First-principles data

Compound; Space group; Theory; Result
tetragonal Mg6MnFeO8 (magnesium manganese iron oxide); #123; r²SCAN+U; VB1–VB2 splitting in the spin channel of the VBM 0.50 eV
trigonal Mg2VI6 (magnesium vanadium iodide); #162; r²SCAN+U+rVV10; VB1–VB2 splitting in the spin channel of the VBM 0.01 eV
rhombohedral Fe2(CO3)3; #146; r²SCAN+U; VB1–VB2 splitting in the spin channel of the VBM 0.00 eV
orthorhombic LuCmTe3; #63; r²SCAN+rVV10; VB1–VB2 splitting in the spin channel of the VBM 0.27 eV
rhombohedral Ra4Mn3AmO12 (radium manganese americium oxide); #166; r²SCAN+U; VB1–VB2 splitting in the spin channel of the VBM 0.00 eV
Li2FeV(PO4)2; P21/m; r²SCAN+U; VB1–VB2 splitting in the spin channel of the VBM 0.03 eV
rhombohedral RbNa2CeCl6 (rubidium sodium cerium chloride); #146; r²SCAN+U; "VB1–VB2 splitting in the spin channel of the VBM 2.04 eV; energy distance to the opposite-spin VBM 2.04 eV"
hexagonal LiMnBO3; -; r²SCAN+U; VB1–VB2 splitting in the spin channel of the VBM 0.00 eV